According to optB86b-vdW, CsPbI3 [Pm-3m, No. 221] (in the CsPbBr3 lattice) has a calculated energy band gap of 0.67 eV.